DFT results

HfTeH2 [R-3m] by r2SCAN+rVV10 => volume 14.6 Å³ per atom